DFT (r2SCAN) gives Cu2Fe3S10 in P1 an E_form of -0.3 eV/atom.
DFT (r2SCAN) gives Mn2Pt2Cu3 in C2/m a compression modulus of 163 GPa.
DFT (r2SCAN) gives LaPd2 in P-62m an E_form of -0.8 eV/atom.
DFT (r2SCAN) gives Na5Au3Hf4O12 in C2/m a crystal density of 8.30 g/cc, a formation energy ΔEcp relative to the most competing phases of 39 meV/atom and a cohesive energy of 5.62 eV/atom.
DFT (r2SCAN) gives NiCuZn2 in P4/mmm a cell volume per atom of 12 Å³/atom.
r²SCAN+rVV10 gives MgHg2 in P6_3/mmc a rigidity modulus of 8 GPa and a Young's modulus of 24 GPa.
DFT (r2SCAN) gives a LiCa7Mg16F48(0 1 0) slab in P2 (remark: perhaps lowered by a distortion) a γ_surf of 0.7 J/m².
DFT (r2SCAN) gives ScGa3O6 in Cm a compression modulus of 168 GPa.
r²SCAN+U gives Ba10Ca4MnMo5O30 in I4/m a theoretical Eg of 1.6 eV.
DFT-PBEsol predicts that a VNiB3(1 7 0) slab in Cmcm (spin-unpolarized) has a γ_surf of 2.4 J/m².
DFT (r2SCAN) gives Sc2Ta3Ge4 in Pnma a crystal density of 9.77 g/cc, a formation energy ΔEcp relative to the most competing phases of -68 meV/atom, a cohesive energy of 5.96 eV/atom and a total DOS at the Fermi energy of 0.30 per eV per atom.
DFT (r2SCAN) gives AlSi4C4N in Pmc2_1 a net spin moment of 0.0 Bohr magnetons per atom.